DFT results

monoclinic TiAlTa2C4 [No. 10], Ti_Al (q = 0) center, supercell of 32 atoms / DFT-HSE06 / D(E) averaged from about 0.4 eV below to about 0.4 eV above EF: 0.189 states/eV per atom
In2Au4SbBi [I4/mmm], neutral In vacancy, 32-atom cell / DFT-PBEsol (remark: doubtful: it relaxed to a cell whose proportions differ from the given one's by over 8%) / D(E) averaged from about 0.4 eV below to about 0.4 eV above EF: 0.426 states/eV per atom
tetragonal WPd7 [No. 139], Au_Pd center (next to 8 Pd and 4 W), 1/28 substitution / DFT-HSE06 / D(E) averaged from about 0.4 eV below to about 0.4 eV above EF: 0.571 states/eV per atom
tetragonal V8Zn [No. 139], Cr_V center (next to 12 V and 2 Zn), 1/24 substitution / DFT (LDA) / D(E) averaged from about 0.4 eV below to about 0.4 eV above EF: 1.262 states/eV per atom
triclinic Y6Ge2SbSe3 [No. 2] / DFT-r2SCAN / D(E) averaged from about 0.4 eV below to about 0.4 eV above EF: 0.211 states/eV per atom
tetragonal Y2CdGe2 [No. 127], Ga_Cd center, 1/6 substitution / DFT-PBEsol / D(E) averaged from about 0.4 eV below to about 0.4 eV above EF: 0.310 states/eV per atom
PtTe [R-3m] / DFT-r2SCAN / D(E) averaged from about 0.4 eV below to about 0.4 eV above EF: 0.433 states/eV per atom
Ca4Rh3H12 [Im-3m], F substituting for H (1-fold site), 1 in 24 / DFT-PBEsol (remark: doubtful) / D(E) averaged from about 0.4 eV below to about 0.4 eV above EF: 0.144 states/eV per atom
Zr3Zn4Se [I4/mcm], Fe substituting for Zn, 1 in 16 / DFT-HSE06 / D(E) averaged from about 0.4 eV below to about 0.4 eV above EF: 0.392 states/eV per atom / spin polarization near EF: -3.17 % / largest single-site spin moment (m_max): 2.950 μ_B
tetragonal WRuNi2 [No. 123], V_W (q = 0) center, supercell of 32 atoms / DFT-r2SCAN / D(E) averaged from about 0.4 eV below to about 0.4 eV above EF: 0.824 states/eV per atom
hexagonal Mg2RhGa [No. 194] / DFT-PBEsol / D(E) averaged from about 0.4 eV below to about 0.4 eV above EF: 0.516 states/eV per atom
tetragonal La2Ir4ZnGe3 [No. 115] / r2SCAN+SOC / D(E) averaged from about 0.4 eV below to about 0.4 eV above EF: 0.506 states/eV per atom
cubic BaYB12 [No. 225], V_B (q = 0) center, supercell of 56 atoms / MS0 / D(E) averaged from about 0.4 eV below to about 0.4 eV above EF: 0.092 states/eV per atom
trigonal Ca2Ni3CuSi2 [No. 156], Si_Cu (q = 0) center, supercell of 32 atoms / DFT-r2SCAN / D(E) averaged from about 0.4 eV below to about 0.4 eV above EF: 0.461 states/eV per atom
cubic Mg6Bi2N [No. 225] / r2SCAN-L (remark: doubtful) / D(E) averaged from about 0.4 eV below to about 0.4 eV above EF: 0.359 states/eV per atom
hexagonal SrPd6Si4 [No. 187], O_i (q = 0) center, supercell of 33 atoms / BEEF-vdW / D(E) averaged from about 0.4 eV below to about 0.4 eV above EF: 0.366 states/eV per atom